When SbAs3O4F4 (P1) is calculated with rVV10, the E_f is -1.75 eV/atom. When In3N2As (P63mc) is calculated with HSE (remark: doubtful: it includes the strain energy of another functional's geometry), the E_f is 0.12 eV/atom. When HfZr2GeO8 (Cmm2) is calculated with GGA-PBEsol, the E_f is -2.98 eV/atom. We ran r²SCAN on Ca4HfGe3O12 (P-1) and found that its E_f is -2.77 eV/atom. When ordered Ga0.5Al0.5P (Pmm2) is calculated with PET-OMAD-S (machine-learned potential), the E_f is -0.48 eV/atom. When HgZn3S3Te (P3m1) is calculated with HSE, the E_f is -0.64 eV/atom. When AuC4N3 (Ima2) is calculated with mBEEF (remark: doubtful: it includes the strain energy of another functional's geometry), the E_f is 0.47 eV/atom. We ran GGA-PBEsol on Ba3Ga2O6 (I4/mmm) and found that its E_f is -2.43 eV/atom. When Ti3GeN2 (P63/mmc) is calculated with r2SCAN+SOC, the E_f is -1.51 eV/atom. We ran r2SCAN+rVV10 on CoNiCuAl3 (Amm2) and found that its E_f is -0.29 eV/atom. When Au2SnSSe2 (Cmc21) is calculated with PET-MAD-S 1.6 (machine-learned potential) (remark: doubtful: it relaxed to a cell whose proportions differ from the given one's by over 8%), the E_f is -0.19 eV/atom. We ran HSE on MgTl2SiS4 (I-42m) and found that its E_f is -0.85 eV/atom. We ran HSE on BaCaCu2Ag2 (P-3m1) and found that its E_f is -0.15 eV/atom. We ran PET-OMat-S (machine-learned potential) on SrMgTi2N4 (P4mm) and found that its E_f is -1.22 eV/atom. We ran GGA-PBEsol on Ca3Cd6BiSb2 (C2/m) and found that its E_f is -0.41 eV/atom. We ran optB88-vdW on Al2CTe (I-42d) and found that its E_f is -0.31 eV/atom. We ran PET-OMat-S (machine-learned potential) on Ga5N3As2 (R3m) and found that its E_f is -0.13 eV/atom. When Sr4SnSe5 (R-3m) is calculated with GGA-PBEsol, the E_f is -1.73 eV/atom. When ZrNiSi (P63mc) is calculated with AM05 (remark: doubtful: it includes the strain energy of another functional's geometry), the E_f is -0.95 eV/atom. We ran HSE on SrCa3Rh (Pm-3m) (remark: doubtful: it includes the strain energy of another functional's geometry) and found that its E_f is -0.23 eV/atom. When CaMgAu2In2 (P-3m1) is calculated with AM05 (remark: doubtful: it includes the strain energy of another functional's geometry), the E_f is -0.49 eV/atom. When Fr2Ag5AuS4 (C2/m) is calculated with BEEF-vdW, the E_f is -0.52 eV/atom. When CdZnSi2As4 (I-4) is calculated with PET-MAD-S 1.6 (machine-learned potential), the E_f is -0.23 eV/atom. When NbOFBr2 (C2) is calculated with optB88-vdW, the E_f is -2.35 eV/atom. When CASN (P21) is calculated with r2SCAN+rVV10, the E_f is -1.58 eV/atom. When MgMoN2 (P63mc) is calculated with LDA (remark: doubtful: it includes the strain energy of another functional's geometry), the E_f is -0.95 eV/atom. We ran r²SCAN on KNaYScTe4 (P2/m) and found that its E_f is -1.52 eV/atom. We ran r2SCAN+D4 on Al3NP2 (P63mc) and found that its E_f is -0.75 eV/atom. We ran optB88-vdW on RbCdYBr3Cl3 (P1) (remark: doubtful: it relaxed to a cell whose proportions differ from the given one's by over 8%) and found that its E_f is -2.01 eV/atom. When Hg3WN4 (I-42m) is calculated with LDA (remark: doubtful: it includes the strain energy of another functional's geometry), the E_f is 0.35 eV/atom. We ran r²SCAN on CoNi3F4Br4 (Cm) (remark: not the ground state; doubtful: it includes the strain energy of another functional's geometry) and found that its E_f is -1.45 eV/atom. When ZrPtGa5 (P4/mmm) is calculated with r²SCAN, the E_f is -0.50 eV/atom.